r2SCAN+rVV10 gives the (11-20) surface plane of rhombohedral InAl4N2P3 (R3m) (t_film = 3.6 Å) an ionization potential (IP) of 5.76 eV. BEEF-vdW predicts that VMnRuZn (F-43m) (remark: doubtful) has a calculated E_gap of 0.00 eV. DFT (LDA) gives Sb on the Te site (site 5 of 6) in triclinic Mg3CdZn2Te6 (P1) (1/24 substitution) (remark: doubtful: it includes the strain energy of another functional's geometry) a substitution energy of 2.10 eV. DFT (r2SCAN) gives Pd on the Ni site (next to 4 Fe, 2 Ni and 6 Pt) in orthorhombic Fe3Co2Pt3Ni4 (Pmm2) (1/16 substitution) a density of states within about 0.4 eV of the Fermi energy of 0.507 states/eV per atom, a degree of spin polarisation around EF of -41.96 %, a net magnetic moment of the simulation cell (spin only) of 68.01 Bohr magnetons and a max. atomic spin moment ms of 3.386 Bohr magnetons. HSE06+D3 gives a two-dimensional (2D) nanosheet of monoclinic Sn2S3Se (C2/m) (number of layers: 2) a mean nearest-neighbour (NN) spacing of 2.579 Å, a height difference Δz between the highest and lowest atoms of 9.513 Å and a mean interlayer distance of 6.246 Å. hybrid DFT (HSE06) gives monoclinic AgGaOS (P21/c) an enthalpy of formation of -0.98 eV atom⁻¹. DFT (r2SCAN) gives Br substituting for Pt in PtN2 (Pa-3) (1 in 8) a substitution energy of 6.47 eV. DFT (LDA) predicts that orthorhombic Mg4La4BiSb3O2 (Amm2) (remark: doubtful: it includes the strain energy of another functional's geometry) has an enthalpy of formation of -1.45 eV atom⁻¹.